First-principles data

| Compound | Symmetry | Case | Functional | Remark | Isotropic hyperfine coupling constant of ¹⁷⁷Hf [MHz] | ¹⁷⁷Hf dipolar HFC A_dip (A∥ = A_iso + 2A_dip) [MHz] |
|---|---|---|---|---|---|---|
| monoclinic HfO2 | P21/c, monoclinic | N in an interstitial position, charge +2, spin 1/2, about C1 symmetry, nucleus: Hf with 7 O at 2.03 to 2.43 Å, 3.28 Å from the atom with the most spin | PBEsol on HSE06 geometries | the isotropic part lacks core polarization | 13.4 | 1.45 |